Calculated properties

Compound  Space group  Functional  Remark  E_f [eV atom⁻¹]  measured
iron monosilicide (FeSi)  P6/mmm, #191  r2SCAN  doubtful  -0.14  FeSi (P213): formation enthalpy = -19 kcal/mol (298 K)